According to rev-vdW-DF2//r2SCAN+rVV10, the reaction O-H* + HfCp2Cl2 → O-Hf(C5H5)2Cl* + HCl (HfCp2Cl2 = dichlorobis(cyclopentadienyl)hafnium) at a full inhibitor layer of acetic acid (bound by AcOH + OH* → C2H3O2* + H2O; 3.4 per nm²) on amorphous SiO2 with 4.1 OH per nm² (1.45 nm² cell) (remark: not checked against measurements; a spectator ligand has slipped on or left its metal; an unconfirmed saddle; one patch of a glass that a learned potential made; the slab has a lower form) has a transition-state energy (relative to the separated reactants) of 1.91 eV, an activation barrier (from the adsorbed state) of 2.76 eV and a shift of the transition-state energy by the inhibitor (inhibited less uninhibited surface, each at its best site) of 2.21 eV.